{"formula": "monoclinic Ga3InCu (0 1 0)", "sg": "P21/m", "case": "7.8-Å-thick slab", "xc": "LDA", "work function [eV]": 4.34}
{"formula": "tetragonal W4Ti (1 0 1)", "sg": "I4/m", "case": "8.6-Å-thick slab", "xc": "mBEEF", "work function [eV]": 3.98}
{"formula": "PbSn5Se6", "sg": "C2/m", "case": "(010) surface, 6.3 Å film", "xc": "HSEsol+SOC", "work function [eV]": 4.53}
{"formula": "rhombohedral NiCoIn2Sb2 (11-20)", "sg": "R3m", "case": "8.7-Å-thick slab", "xc": "rev-vdW-DF2", "work function [eV]": 4.64}
{"formula": "Cr4AuGeC2", "sg": "P-6m2", "case": "(11-20) surface, 5.8 Å film", "xc": "PBEsol", "work function [eV]": 4.41}
{"formula": "SrCaNb2O6", "sg": "I-42m", "case": "(100) surface, 8.4 Å film", "xc": "r2SCAN+rVV10", "work function [eV]": 2.70}
{"formula": "tetragonal RhLaGeO (1 0 0)", "sg": "P4/nmm", "case": "4.1-Å-thick slab", "xc": "r²SCAN", "remark": "doubtful", "work function [eV]": 4.24}
{"formula": "tetragonal NiCo2W (1 0 0)", "sg": "I4/mmm", "case": "5.4-Å-thick slab", "xc": "PBEsol", "work function [eV]": 4.87}